Task: estimate the rev-vdW-DF2//r2SCAN+rVV10 result for the reaction O-H* + MoCl5 → O-MoCl4* + HCl at a full inhibitor layer of butanoic acid (bound by nPrCOOH + OH* → C4H7O2* + H2O; 3.4 per nm²) on amorphous SiO2 with 4.1 OH per nm² (1.45 nm² cell) (remark: not checked against measurements; one patch of a glass that a learned potential made; the slab has a lower form).
Answer: ΔE_r for forming the adsorbed products from the non-interacting reactants 1.34 eV

Task: estimate the r2SCAN result for O-vacancy defect in a-InGaZnO4 cooled at 3 K ps⁻¹ (remark: a learned potential made the glass; not checked against measurements).
Answer: standard deviation among samples of the long-range migration barrier measured from the deepest site, charge +2 0.32 eV

Task: estimate the transition-state theory on rev-vdW-DF2//r2SCAN+rVV10 result for the reaction Ru(dmbd)(CO)2* + H2 → RuH(CO)2(dmbd·H)* (and then RuC8H12O2 leaves to the gas) on OH-terminated amorphous HfO2 (6.7 groups/nm²) bearing Ru(dmbd)(CO)2* formed from Ru(dmbd)(CO)3 by CO elimination (1.19 nm² cell, gas at 10 Pa) (remark: not checked against measurements; one patch of a glass that a learned potential made; the precursor's own reaction is doubtful; the saddle may be that of another motion).
Answer: common logarithm of the forward reaction rate coefficient (per second, from the adsorbed state) at 250 °C 5.8

Q: What does PBEsol + Boltzmann transport with a constant mean free path give for InAu2Lu2 (P4/mbm) (r2SCAN structure) (remark: not checked against measurements)?
A: The three-axis average of the transverse orbital MR at a field-mean free path product of 100 T nm is 3.3 %, the three-axis average of the transverse orbital MR at a field-mean free path product of 1000 T nm is 65 %, the orbital Δρ_∥/ρ_0 averaged over three axes at Bℓ = 100 T·nm is 2.2 % and the orbital Δρ_∥/ρ_0 averaged over three axes at Bℓ = 1000 T·nm is 29 %.

Q: What does transition-state theory on r2SCAN+rVV10 give for the reaction O-H* + RuCp2 → O-Ru(C5H5)* + CpH (RuCp2 = bis(cyclopentadienyl)ruthenium) on hydroxylated monoclinic ZrO2(-111), with 4.5 bridging OH per nm² (1.33 nm² cell, gas at 10 Pa) (remark: this method missed its lab check on sticking probabilities)?
A: The Arrhenius activation energy at 250 °C, relative to the adsorbed state is 1.95 eV, the log10 A (s⁻¹), reaction from the adsorbed state, 250 °C is 12.3, the common logarithm of the forward reaction rate coefficient (per second, from the adsorbed state) at 250 °C is -6.5, the log10(k_−1/s⁻¹) for the reverse step at 250 °C is 6.8 and the log10 of the reaction probability per surface collision at 250 °C is -15.8.

Task: estimate the r2SCAN+rVV10 result for the reaction HfCp2Me2 → Hf(C5H5)Me2* + C5H5* (HfCp2Me2 = bis(cyclopentadienyl)dimethylhafnium) on pristine Ru(0001) (1.01 nm² cell) (remark: not checked against measurements).
Answer: ΔE_r for forming the adsorbed products from the non-interacting reactants -3.87 eV

Q: What does ωB97M-V with measured sublimation enthalpies give for the reaction Rh(acac)3(g) + 3/2 CH3CH2OH(g) → Rh(s) + 3 Hacac(g) + 3/2 CH3CHO(g) (Hacac: acetylacetone (enol), acac: acetylacetonate) (remark: this method missed its lab check)?
A: The reaction enthalpy at 298 K is -0.06 eV.

Task: estimate the HISS result for V_O defect in amorphous Ga-Zn oxide, Ga/Zn = 1/1 (remark: a learned potential made the glass; not checked against measurements; in r2SCAN it would probably ionise first at most sites; a larger cell would probably lower r2SCAN's barrier at some sites).
Answer: SD over sites of the lowest one-hop vacancy diffusion barrier, charge state 0 0.63 eV

Q: What does r2SCAN+rVV10 give for the reaction SiH2Cl2(g) → SiH2Cl* + Cl* (dissociative adsorption) at the two atoms of one dimer (bare Si and bare Si) on otherwise H-covered Si(001)-2×1 (2.36 nm² cell)?
A: The ΔZPE‡ (transition state minus adsorbed state) is -0.01 eV, the zero-point vibrational energy (ZPVE) correction to the TS energy, relative to the separated reactants is 0.00 eV, the zero-point energy correction to the adsorption energy before reaction is 0.01 eV and the ΔZPE of reaction (separated reactants → product) is 0.02 eV.